Calculated properties

When the (010) face of RbMnZrF$_7$ (Cmcm) is calculated with r2SCAN+U+rVV10, the ionization energy is 5.47 eV. When the (100) face of CsRbTlAsTe$_3$ (P2$_1$3) is calculated with r2SCAN+rVV10, the ionization energy is 4.21 eV. We ran r2SCAN+rVV10 on the (100) face of SbOF (P2$_1$/c) and found that its ionization energy is 7.50 eV. We ran DFT (r2SCAN) on the (10-1) surface of Ac2Si2O7 (P21/c) and found that its ionization energy is 6.45 eV. When the (101) face of Ba$_4$AgHgGeAs (P4/mmm) is calculated with r2SCAN+rVV10, the ionization energy is 2.66 eV. We ran r2SCAN+rVV10 on the (010) face of ZnInSbTe (Cc) and found that its ionization energy is 4.97 eV. We ran r2SCAN+rVV10 on the (100) surface of TiOS (I4/m) and found that its ionization energy is 6.03 eV. We ran r2SCAN+rVV10 on the (103) face of Zn$_3$Sn$_2$P$_4$Te (F222) and found that its ionization energy is 5.35 eV. When the (0001) face of CaZr$_2$Ge$_2$O$_6$(BO$_3$)$_2$ (R$\bar{3}$) is calculated with DFT (r2SCAN), the ionization energy is 5.15 eV. When the (001) face of MgPdO$_3$ (C2/m) is calculated with r2SCAN+rVV10, the ionization energy is 4.66 eV. When the (11-2) surface of PbCu2O2 (C2/c) is calculated with r2SCAN+U, the ionization energy is 4.77 eV. We ran r2SCAN+rVV10 on the (1$\bar{1}$0) face of Cs$_2$TlSb$_7$ (P$\bar{1}$) and found that its ionization energy is 3.83 eV. We ran r2SCAN+rVV10 on the (110) face of TlAlTe$_2$ (I4/mcm) and found that its ionization energy is 4.70 eV. We ran DFT (r2SCAN) on the (001) face of CsGaSCl$_2$ (Pnma) and found that its ionization energy is 6.13 eV. We ran r2SCAN+rVV10 on the (0001) face of CsK$_2$P (P$\bar{3}$m1) and found that its ionization energy is 1.71 eV. When the (010) face of ZnGaGeN$_3$ (Cc) is calculated with DFT (r2SCAN), the ionization energy is 5.89 eV.